First-principles data

* NaLi3H4Se4 [P2]: PET-OMAD-S (machine-learned potential) (remark: doubtful: the cell and its end members may not have kept one structure) LiHSe–NaHSe mixing energy (Ama2 endmembers as reference) 9.017 meV per atom